Calculated properties

* 4H-SiC (P6₃mc, hexagonal), C–C complex (C_Si–Cᵢ), 4H polytype, +2 charge state, Si site with 4 C neighbors at 1.88–1.89 Å: DFT-r2SCAN (remark: such values missed their lab check) average change in carbon 1s binding energy from its perfect-crystal value for 2 atoms 0.7 Å from the defect center (initial-state approximation) 4.24 eV, average change in carbon 1s binding energy from its perfect-crystal value for 4 atoms 1.8 Å from the defect center (initial-state approximation) 2.13 eV, initial-state C 1s core-level shift ΔE_B with respect to the perfect crystal for the atom at 3.2 Å from the defect centre 0.76 eV, initial-state C 1s core-level shift ΔE_B with respect to the perfect crystal for the atom at 3.7 Å from the defect centre 0.62 eV